DFT results

crystal; space group; method; total magnetic moment per atom [μ_B/atom]
Zr4Sr3RaO12; I4mm; r2SCAN+rVV10; 0.00